We ran GGA-PBEsol on Ta4V3C7 (R-3m) and found that its electronic density of states near the Fermi level (within about 0.4 eV) is 0.437 states/eV per atom, its shear modulus (VRH average) is 220.0 GPa, its E_Hill is 539.8 GPa, its C11 is 614.8 GPa, its C12 is 164.9 GPa and its C13 is 210.9 GPa.